We ran r²SCAN on Au₂Zr₆O [Fm-3m, cubic] and found that its ΔHf is -0.83 eV per atom. We ran r²SCAN on Pd3Bi [Pmma] and found that its ΔHf is -0.24 eV per atom. When Pa3Np [Pm-3m] is calculated with PBE, the ΔHf is 0.10 eV per atom. We ran r²SCAN on IrNa₃F₆ [P2₁/c, monoclinic] and found that its ΔHf is -2.47 eV per atom. When LuTbCl₆ [R-3, rhombohedral] is calculated with r2SCAN+rVV10, the ΔHf is -2.64 eV per atom. We ran r²SCAN on CaCuSb [P4/nmm] and found that its ΔHf is -0.73 eV per atom. When Ga₃Zr₂Te [Cmcm, orthorhombic] is calculated with r2SCAN+rVV10, the ΔHf is -0.64 eV per atom. When Rh₂NdP₂ [P4/nmm, tetragonal] is calculated with r²SCAN, the ΔHf is -1.22 eV per atom. We ran r²SCAN on La₂O₂CN₂ [Fmmm, orthorhombic] and found that its ΔHf is -2.25 eV per atom. When ZnAgF₅ [P-1, triclinic] is calculated with r2SCAN+rVV10, the ΔHf is -1.79 eV per atom. When Pt₂CaBa [Pmmn, orthorhombic] is calculated with r²SCAN, the ΔHf is -0.86 eV per atom. We ran r²SCAN on Mg2Hf3 [P-3m1] and found that its ΔHf is 0.06 eV per atom.